YMgNi (Cmcm) by r2SCAN -> shear modulus 29 GPa, Young's modulus 75 GPa
Ac2ZrS5 (Pbam) by r2SCAN -> shear modulus 33 GPa, Young's modulus 86 GPa
full-Heusler Ru2TaAl by r2SCAN -> shear modulus 150 GPa, Young's modulus 378 GPa
BaAgSn (P63/mmc) by r2SCAN -> shear modulus 22 GPa, Young's modulus 55 GPa
ReOs6 (Pnma) by r2SCAN -> shear modulus 275 GPa, Young's modulus 679 GPa
PdPtB (Fdd2) by r2SCAN -> shear modulus 51.9 GPa, Young's modulus 145 GPa
AgInSe2 (silver indium diselenide) (R-3m) by r2SCAN+rVV10 -> shear modulus 21 GPa, Young's modulus 57 GPa
PbPdTe (P213) by r2SCAN+rVV10 -> shear modulus 24.8 GPa, Young's modulus 67.5 GPa
Rh6Te (P4/mmm) by PBE -> shear modulus 75.8 GPa, Young's modulus 200 GPa
YbMg (Pm-3m) by r2SCAN -> shear modulus 17 GPa, Young's modulus 42 GPa
Eu3Sn (Pm-3m) by r2SCAN -> shear modulus 23.8 GPa, Young's modulus 57 GPa
RhPd3Pt2Si3 (Amm2) by PBE -> shear modulus 47.7 GPa, Young's modulus 132 GPa
RhTl2 (I4/mcm) by r2SCAN -> shear modulus 28 GPa, Young's modulus 73 GPa
EuCo5P3 (Cmcm) by PBE -> shear modulus 92.5 GPa, Young's modulus 236 GPa
Rb5Au4S8Cl (Pmmm) by r2SCAN -> shear modulus 11 GPa, Young's modulus 29 GPa
Y3VBe2B12 (Pbam) by r2SCAN -> shear modulus 156 GPa, Young's modulus 368 GPa
D023-ZrGa3 by PBE -> shear modulus 66 GPa, Young's modulus 161 GPa
Ni6Ga2Si (P-62m) by PBE -> shear modulus 62 GPa, Young's modulus 165 GPa
Eu3Ga8 (Immm) by r2SCAN -> shear modulus 36.1 GPa, Young's modulus 89 GPa
Pd5CdSb (P4/mmm) by r2SCAN -> shear modulus 45 GPa, Young's modulus 122 GPa
TbMg7 (R-3m) by PBE -> shear modulus 16 GPa, Young's modulus 41 GPa
CeIrCuGe2 (P4/nmm) by PBE -> shear modulus 39.9 GPa, Young's modulus 108 GPa
FeTe2 (iron ditelluride) (Pa-3) by r2SCAN -> shear modulus 37 GPa, Young's modulus 82 GPa
Ag4PbHgO4 (C2) by r2SCAN+rVV10 -> shear modulus 13 GPa, Young's modulus 36 GPa